Calculations on the point defect W_V (site 1 of 2) in orthorhombic calcium vanadium antimonide (CaV3Sb4) (space group Fmmm) (1 in 12) with r²SCAN+SOC (remark: doubtful: it includes the strain energy of another functional's geometry) yield an energy of substitution of 1.34 eV.
With PBEsol, we obtain for hexagonal Hf3C2Sb (space group P6_3/mmc) a density of states within about 0.4 eV of the Fermi energy of 0.325 states/eV per atom.
With r2SCAN, we obtain for the point defect V_Mg⁰ in orthorhombic intermetallic CaMgIn (space group Pnma) (24-atom cell) an average outward movement of the atoms coordinating the defect site of -0.042 Å and a maximum host-atom displacement of 0.206 Å.
With HSE06, we obtain for the point defect S_P (site 6 of 6) in orthorhombic Ga3In4P6As (space group Imm2) (1 in 12) (remark: doubtful: it includes the strain energy of another functional's geometry) an energy of substitution of 0.58 eV.
With r2SCAN, we obtain for the point defect V_Sc⁰ (next to 6 Br) in rhombohedral scandium nickel bromide (Sc7NiBr12) (space group R-3) (40-atom cell) an average outward movement of the atoms coordinating the defect site of 0.068 Å and a maximum host-atom displacement of 0.125 Å.
With r2SCAN, we obtain for monoclinic In8Cu2Li2As3PS8 (space group Pm) an enthalpy of formation of -0.70 eV per atom.
Calculations on a (100) slab of orthorhombic yttrium germanide (YGe3) (space group Cmcm) (8.0 Å film) with HSE06 (remark: doubtful: it includes the strain energy of another functional's geometry) yield a surface energy of 1.17 J/m^2.
Calculations on monoclinic intermetallic Ta3WMo (space group C2/m) with vdW-DF2 yield a density of states within about 0.2 eV of the Fermi energy of 0.770 states/eV per atom.